Calculated properties

Compound  System  Functional  Remark  Shortest bond from adsorbate Br to surface Ir [Å]
Br2 on a (2×2)-O overlayer at fcc hollows on Ir(111), θ_O = 1/4 ML  coverage 0.98 × 10¹⁴ cm⁻², molecular state  RPBE  at best metastable, as a reacted form is lower in r2SCAN+rVV10  2.52